{"formula": "MgZnO₂ (magnesium zinc oxide)", "sg": "Pmc2₁, no. 26", "case": "phosphorus substituting for oxygen, ordered alloy, substitution at a 2a site surrounded by 2 magnesium and 2 zinc atoms, on average 1.98 Å away", "xc": "r²SCAN with HSE06 band edges", "remark": "a charge may not be stable; an unsure finite-size correction; the host's gap may be too narrow; this method missed its lab check", "transition level ε(7+/5+) measured from the VBM [eV]": 0.03, "transition level ε(7+/5+) measured down from the CBM [eV]": 3.84}
{"formula": "4H-SiC", "case": "nitrogen substituting for carbon next to oxygen substituting for carbon, h-site C next to h-site C, N↑ − N↓ equivalent to 1 μB with defect charge +2 and 0 μB with defect charge +1, not the ground-state form but a metastable one at charge +1", "xc": "DD-r²SCAN", "remark": "the pair isn't bound at some charges", "transition level ε(2+/1+) measured from the VBM [eV]": 2.00, "transition level ε(2+/1+) measured down from the CBM [eV]": 1.50}
{"formula": "rhombohedral YOF", "sg": "R3̄m, no. 166", "case": "carbon interstitial defect", "xc": "r²SCAN with HSE06 band edges", "remark": "a lower state may be missing; an unsure finite-size correction; the host's gap may be too narrow", "transition level ε(2-/4-) measured from the VBM [eV]": 5.67, "transition level ε(2-/4-) measured down from the CBM [eV]": 0.96}
{"formula": "CH2 on Te's site in free-standing monolayer 2H-MoTe2", "xc": "dielectric-dependent range-separated hybrid r²SCAN", "remark": "such values missed their lab check", "transition level ε(0/1-) measured from the VBM [eV]": 1.62, "transition level ε(0/1-) measured down from the CBM [eV]": 0.28, "(0/-1) transition level referenced to vacuum [eV]": -3.78}